Computed values

M06-SX predicts that In [Fm-3m] (remark: doubtful: it includes the strain energy of another functional's geometry) has an energy relative to the I4/mmm phase of -28.87 meV per atom.
LDA gives tetragonal Ir3Au [P4/mmm] (remark: doubtful: it includes the strain energy of another functional's geometry) an energy relative to the I4/mmm phase of -152.7 meV per atom.